DFT results

Calculations on Sr2Pt4AgSb3 (#115) (uniaxially strained by -3% along [001]) with r²SCAN yield an average transverse strain of 1.386 %.
With r2SCAN+D3(BJ), we obtain for ZrTaS2Te2 (#156) (uniaxially strained by -3.6% along [1-100]) an average transverse strain of 0.822 %.
With r²SCAN, we obtain for Ca2Rh3Zn (#166) (uniaxially strained by -1% along [0001]) an average transverse strain of 0.256 %.
Calculations on TaSiGe (#151) (uniaxially strained by -1.6% along [0001]) with r²SCAN yield an average transverse strain of 0.312 %.
Calculations on Cr8Al (#139) (uniaxially strained by -0.5% along [001]) with r²SCAN yield an average transverse strain of 0.111 %.
With r²SCAN, we obtain for Mg2Ni3Si (#166) (uniaxially strained by -3% along [0001]) an average transverse strain of 0.821 %.
With GGA-PBEsol, we obtain for Mn3P (#82) (uniaxially strained by -0.8% along [001]) an average transverse strain of 0.239 %.
Calculations on Hf2Ti2Al3 (P6/mmm) (-1.5% uniaxial strain along [1-100]) with r²SCAN yield an average transverse strain of 0.287 %.
Calculations on Zr4Ru2NiGa (R-3m) (-0.8% uniaxial strain along [0001]) with r²SCAN yield an average transverse strain of 0.293 %.
Calculations on Sc2GaF9 (P-3m1) (-2.4% uniaxial strain along [0001]) with HSE06 yield an average transverse strain of 0.957 %.
With r²SCAN, we obtain for Ba2PtNi3 (R-3m) (+2% uniaxial strain along [0001]) an average transverse strain of -0.720 %.
With r²SCAN, we obtain for β-BBO (BBO) (uniaxially strained by +2% along [0001]) an average transverse strain of -0.268 %.